Simulation summary

Compound & Symmetry & System & Method & DOS near E$_{F}$ (about ±0.4 eV) [states/eV per atom] \\
\hline
Ti$_{4}$Mo$_{2}$Ge$_{5}$ & C2/c & lead incorporated on the germanium sublattice (Pb$_\text{Ge}$) (next to 2 Ge, 4 Mo and 5 Ti), site fraction 1/20 & BEEF-vdW & 0.658 \\
LaCoPdSb2 & Cmme & - & r2SCAN & 0.468 \\